Computed values

Formula	System	Method	μz(TS) − μz(initial surface) per cell with z pointing out of the surface [e Å]	Hirshfeld partial charge of the reacting Si at the TS [e]	Hirshfeld partial charge of the reacting H at the TS [e]	Hirshfeld partial charge of the reacting Ga at the TS [e]	Hirshfeld partial charge of the reacting C at the TS [e]	μ_after − μ_before for the surface in this step (per cell, outward component, without any gaseous product) [e Å]
hydrogen-covered (110) surface of silicon	reaction Ga(CH3)3(g) + H* → Ga(CH3)2* + CH4(g) (exchange with a surface group; the two bonds swap partners) at a surface Si atom, 1.25 nm² cell	r2SCAN+rVV10	0.25	0.00	0.00	0.37	-0.18	0.14